InSeBr (indium selenobromide) [R3m, No. 160] | r²SCAN+rVV10 | crystallographic density Dx: 5.34 g/cc | energy above the lowest-energy combination of other phases: 20 meV atom⁻¹ | cohesive energy per atom: 3.10 eV atom⁻¹ [lab value: InSeBr (CdCl2 type, R-3m): density 5.11 g/cm³ (experimental density, not X-ray)]
Co3TiSe4 [P-4, No. 81] | r²SCAN+rVV10 | crystallographic density Dx: 5.33 g/cc | cohesive energy per atom: 4.38 eV atom⁻¹
Na2PdH2 [I4/mmm] | HSE06 hybrid DFT | crystallographic density Dx: 3.56 g/cc | energy above the lowest-energy combination of other phases: -33 meV atom⁻¹
BaCu2S2 [I4/mmm, No. 139] | r2SCAN meta-GGA | crystallographic density Dx: 5.71 g/cc | cohesive energy per atom: 4.26 eV atom⁻¹
NiB2S2 [P-3m1] | GGA-PBE | crystallographic density Dx: 3.97 g/cc | energy above the lowest-energy combination of other phases: 448 meV atom⁻¹ | cohesive energy per atom: 4.61 eV atom⁻¹ | DOS at EF: 0.39 per eV per atom
Li8Ga3 [R-3m] | r2SCAN meta-GGA | crystallographic density Dx: 2.54 g/cc | energy above the lowest-energy combination of other phases: 17 meV atom⁻¹ | cohesive energy per atom: 2.17 eV atom⁻¹ | DOS at EF: 0.36 per eV per atom
LiYF4 [I41/a] | r2SCAN meta-GGA | crystallographic density Dx: 4.00 g/cc | energy above the lowest-energy combination of other phases: -10 meV atom⁻¹ | cohesive energy per atom: 5.59 eV atom⁻¹ [lab value: density 3.98 g/cm³ (scheelite)]
Ba4Mn2Fe2O9 [P2] | r2SCAN meta-GGA | crystallographic density Dx: 5.84 g/cc | cohesive energy per atom: 5.24 eV atom⁻¹
Cu2BeTiS4 [P-42m, No. 111] | r²SCAN+rVV10 | crystallographic density Dx: 3.82 g/cc | energy above the lowest-energy combination of other phases: 182 meV atom⁻¹ | cohesive energy per atom: 4.49 eV atom⁻¹
LiSrN [P42/mmc, No. 131] | r2SCAN meta-GGA | crystallographic density Dx: 3.34 g/cc | energy above the lowest-energy combination of other phases: -15 meV atom⁻¹ | cohesive energy per atom: 3.33 eV atom⁻¹
CsAgC2 [P42/mmc] | r2SCAN meta-GGA | crystallographic density Dx: 3.63 g/cc | energy above the lowest-energy combination of other phases: 360 meV atom⁻¹ | cohesive energy per atom: 4.38 eV atom⁻¹
ZnMnN2 [I-42d, No. 122] | r2SCAN meta-GGA | crystallographic density Dx: 5.48 g/cc | energy above the lowest-energy combination of other phases: 82 meV atom⁻¹ | cohesive energy per atom: 3.79 eV atom⁻¹ | DOS at EF: 0.35 per eV per atom